{"formula": "V2FeNiSn2", "sg": "No. 122", "xc": "PBEsol", "lattice parameter a [Å]": 5.759, "cell length c [Å]": 11.50}